At the r²SCAN level, a neutral Y vacancy in YInSe3 (R3c) (30-atom cell, from the pure elements) shows a formation enthalpy of 7.0 eV. According to PET-OMat-S (machine-learned potential), neutral V_Zr (site 1 of 3) in Zr-Nb-Al compound Zr3NbAl12 (P4mm) (supercell size: 64 atoms, reference: pure elements) has a formation enthalpy of 2.5 eV. At the optPBE-vdW level, neutral V_Ta (8-fold site) in Ta-Ir compound Ta8Ir (I4/mmm) (27-atom host supercell, Ta-rich regime) (remark: doubtful: it includes the strain energy of another functional's geometry) shows a formation enthalpy of 2.7 eV. At the HSE06 level, neutral V_Mg in Ba-Mg-Ag compound Ba2Mg3Ag (R-3m) (supercell size: 24 atoms, reference: pure elements) (remark: doubtful: it includes the strain energy of another functional's geometry) shows a formation enthalpy of 0.8 eV. At the PET-OMAD-S (machine-learned potential) level, neutral V_Cd (next to 4 Te) in Cd5S2Te3 (Imm2) (supercell size: 30 atoms, reference: pure elements) shows a formation enthalpy of 2.2 eV. According to PET-OMat-S (machine-learned potential), a neutral S-on-Ag antisite in Ag2Ti2HfS6 (P-31m) (33-atom cell, from the pure elements) has a formation enthalpy of 1.0 eV. According to r²SCAN, neutral Ba_i in Ba-Ag compound Ba5Ag3 (Fmmm) (32-atom host supercell, Ba-rich regime) has a formation enthalpy of 1.5 eV. According to PBEsol, a neutral Hf vacancy in Hf2Pd9Sn (P4/mmm) (24-atom cell, from the pure elements) has a formation enthalpy of 5.2 eV. According to r²SCAN, neutral V_O (site 3 of 3) in CoCa2TeO6 (P21/c) (supercell size: 40 atoms, reference: pure elements) has a formation enthalpy of 3.5 eV. At the HSE06 level, neutral Ga_Ir (9-fold site) in Y-Ir-Ga compound Y4Ir4Ga (C2/m) (supercell size: 27 atoms, reference: pure elements) (remark: doubtful: it includes the strain energy of another functional's geometry) shows a formation enthalpy of 0.3 eV. According to PET-MAD-S 1.6 (machine-learned potential), neutral Mo_Ta in Ta-Nb-Mo-Rh compound TaNbMoRh (F-43m) (supercell size: 32 atoms, reference: pure elements) has a formation enthalpy of 0.8 eV. At the PBEsol level, neutral V_Ge (site 1 of 4) in Sn3Ge4Se2Te5 (Cm) (supercell size: 42 atoms, reference: pure elements) shows a formation enthalpy of 0.4 eV. According to BEEF-vdW, neutral V_Bi in indium bismuth telluride (In5Bi2Te) (Fmm2) (supercell size: 32 atoms, reference: pure elements) (remark: doubtful: it includes the strain energy of another functional's geometry) has a formation enthalpy of 0.3 eV. According to r²SCAN, neutral Se_Cu in cesium copper zinc selenide (CsCuZnSe2) (Cmme) (supercell size: 30 atoms, reference: pure elements) has a formation enthalpy of 0.4 eV. At the GAM level, neutral V_Ag in silver copper phosphide (AgCu5P) (P4/mmm) (supercell size: 28 atoms, reference: pure elements) (remark: doubtful: it includes the strain energy of another functional's geometry) shows a formation enthalpy of 1.2 eV. According to PET-OMAD-S (machine-learned potential), neutral V_Se (site 3 of 3) in barium selenide (Ba2Se3) (Cmc21) (30-atom host supercell, Se-rich regime) has a formation enthalpy of 0.4 eV. At the r²SCAN+D3(BJ) level, a neutral Se vacancy (site 3 of 6) in In7GaTe2Se6 (Pm) (32-atom cell, from the pure elements) shows a formation enthalpy of 2.9 eV. At the r²SCAN level, neutral V_O (4-fold site) in actinium scandium oxide (AcScO3) (Imma) (supercell size: 30 atoms, reference: pure elements) shows a formation enthalpy of 6.9 eV. According to r²SCAN+SOC, a neutral N vacancy (next to 3 Y and 3 Zr) in Y5Zr3N8 (R-3m) (32-atom cell, from the pure elements) (remark: doubtful: it includes the strain energy of another functional's geometry) has a formation enthalpy of 4.3 eV. According to PET-OMAD-S (machine-learned potential), a neutral Cu-on-Zr antisite (20-fold site) in ZrCu3 (C2/m) (36-atom cell, Zr-rich) has a formation enthalpy of 1.7 eV. At the HSE06 level, neutral V_Pt (next to 7 Ni and 5 Pt) in Pt-Ni compound Pt7Ni5 (P2/m) (24-atom host supercell, Pt-rich regime) (remark: doubtful: it includes the strain energy of another functional's geometry) shows a formation enthalpy of 1.6 eV. According to r²SCAN+SOC, neutral C_i in Pd-Ag-Sn compound Pd9AgSn2 (P4/mmm) (supercell size: 24 atoms, reference: pure elements) (remark: doubtful: it includes the strain energy of another functional's geometry) has a formation enthalpy of 1.4 eV. According to r²SCAN+D3(BJ)-ATM, neutral V_Cs in cesium potassium sulfide (CsKS) (P4/nmm) (supercell size: 24 atoms, reference: pure elements) has a formation enthalpy of 3.3 eV. According to PBEsol, neutral V_In (next to 2 Co and 8 In) in Co-In compound CoIn8 (P31m) (27-atom host supercell, In-rich regime) has a formation enthalpy of 1.0 eV.